First-principles data

Crystal & Space group & Method & Result \\
\hline
monoclinic AsI3La6Si2 & C2/m & r2SCAN+rVV10 & La 5d orbital occupancy per atom 2.2; occupied La 5d band center relative to the Fermi level -2.36 eV; La 4f orbital occupancy per atom 0.1; occupied La 4f band center relative to the Fermi level -1.97 eV; Si 3p orbital occupancy per atom 2.9; occupied Si 3p band center relative to the Fermi level -1.59 eV \\
Cs3BiU2Se9 & P-3m1 & r2SCAN+rVV10 & U 5f orbital occupancy per atom 2.9; occupied U 5f band center relative to the valence band maximum -1.51 eV; Se 4p orbital occupancy per atom 4.4; occupied Se 4p band center relative to the valence band maximum -2.02 eV \\
orthorhombic AsTiV & Pnma & r²SCAN & Ti 3d orbital occupancy per atom 3.1; occupied Ti 3d band center relative to the Fermi level -2.15 eV; V 3d orbital occupancy per atom 4.1; occupied V 3d band center relative to the Fermi level -1.95 eV; As 4s orbital occupancy per atom 1.5; occupied As 4s band center relative to the Fermi level -12.56 eV \\
monoclinic Br6CuSbTl & C2 & r2SCAN+U+rVV10 & Tl 6s orbital occupancy per atom 1.9; occupied Tl 6s band center relative to the valence band maximum -3.73 eV; Tl 6p orbital occupancy per atom 0.8; Cu 3d orbital occupancy per atom 9.5; occupied Cu 3d band center relative to the valence band maximum -3.71 eV; Sb 5s orbital occupancy per atom 2.0 \\
hexagonal Ge3LaZr & P6_3/mmc & r²SCAN & Ge 4s orbital occupancy per atom 1.3; occupied Ge 4s band center relative to the Fermi level -8.72 eV; Ge 4p orbital occupancy per atom 2.8; occupied Ge 4p band center relative to the Fermi level -2.87 eV \\
La4Co2Cu & Cmcm & r²SCAN & Cu 3d orbital occupancy per atom 9.7; occupied Cu 3d band center relative to the Fermi level -3.13 eV \\
monoclinic F5GaPb & C2/c & r²SCAN & Pb 6s orbital occupancy per atom 1.9; occupied Pb 6s band center relative to the valence band maximum -3.90 eV; Pb 6p orbital occupancy per atom 0.6; occupied Pb 6p band center relative to the valence band maximum -3.25 eV; Ga 4s orbital occupancy per atom 0.4; occupied Ga 4s band center relative to the valence band maximum -5.99 eV \\
SrAu2Al2 & P4/nmm & r²SCAN & Au 5d orbital occupancy per atom 9.6; occupied Au 5d band center relative to the Fermi level -5.33 eV; Al 3p orbital occupancy per atom 2.5; occupied Al 3p band center relative to the Fermi level -2.96 eV \\
C15H19CoO & P-1 & r2SCAN+rVV10 & O 2p orbital occupancy per atom 4.6; occupied O 2p band center relative to the valence band maximum -3.72 eV \\
C16H13NO2S & Cc & r2SCAN+rVV10 & N 2p orbital occupancy per atom 3.5; occupied N 2p band center relative to the valence band maximum -3.91 eV; S 3p orbital occupancy per atom 3.8; occupied S 3p band center relative to the valence band maximum -3.22 eV \\
monoclinic C8H17N5O5Zn & C2 & r2SCAN+rVV10 & N 2p orbital occupancy per atom 3.4; occupied N 2p band center relative to the valence band maximum -4.22 eV; H 1s orbital occupancy per atom 0.6; occupied H 1s band center relative to the valence band maximum -5.46 eV \\
BaGa2O3S & Imm2 & r²SCAN & Ba 5p orbital occupancy per atom 5.9; occupied Ba 5p band center relative to the valence band maximum -10.74 eV; Ga 4s orbital occupancy per atom 0.6; occupied Ga 4s band center relative to the valence band maximum -5.64 eV; Ga 4p orbital occupancy per atom 1.0; occupied Ga 4p band center relative to the valence band maximum -3.73 eV \\
monoclinic InO6PZn2 & C2/c & r²SCAN & Zn 3d orbital occupancy per atom 9.9; occupied Zn 3d band center relative to the valence band maximum -4.05 eV; In 5s orbital occupancy per atom 0.6; occupied In 5s band center relative to the valence band maximum -5.21 eV; In 5p orbital occupancy per atom 0.7; occupied In 5p band center relative to the valence band maximum -4.28 eV \\
orthorhombic silver(I) phosphate (Ag3PO4) & Pmn2_1 & r²SCAN & Ag 4d orbital occupancy per atom 9.9; occupied Ag 4d band center relative to the valence band maximum -1.91 eV; P 3p orbital occupancy per atom 1.1; occupied P 3p band center relative to the valence band maximum -6.04 eV; O 2p orbital occupancy per atom 5.1; occupied O 2p band center relative to the valence band maximum -3.92 eV \\
orthorhombic AgBiNa2 & Cmcm & r2SCAN+rVV10 & Ag 4d orbital occupancy per atom 9.9; occupied Ag 4d band center relative to the valence band maximum -4.30 eV; Bi 6s orbital occupancy per atom 1.8; occupied Bi 6s band center relative to the valence band maximum -10.32 eV; Bi 6p orbital occupancy per atom 4.4; occupied Bi 6p band center relative to the valence band maximum -1.44 eV \\
LiPbInCl6 & P-31c & r2SCAN+rVV10 & Pb 6s orbital occupancy per atom 2.0; occupied Pb 6s band center relative to the valence band maximum -5.85 eV; Pb 6p orbital occupancy per atom 1.2; In 5s orbital occupancy per atom 0.8; occupied In 5s band center relative to the valence band maximum -6.42 eV; In 5p orbital occupancy per atom 1.4 \\